Computed values

## Cu2Zn (space group I4/mmm), (100) surface, 5.3 Å film
PET-OMat-S (machine-learned potential) results
surface energy: 1.37 J/m2

## (001)-oriented orthorhombic PbMg surface (space group Pmma, #51), film thickness 5.3 Å
DFT (LDA) results
remark: doubtful: it includes the strain energy of another functional's geometry
surface energy: 0.58 J/m2